Simulation summary

r²SCAN gives Os on Ti's site in rutile TiO2 (space group P42/mnm) (net spin 1 μB at charge +3 and 2 μB at charge +2) (remark: depends on the cell's size) a configuration coordinate displacement ΔQ for the +3/+2 transition of 1.20 amu^½ Å and a largest atomic displacement between the +3 and +2 charge states of 0.06 Å.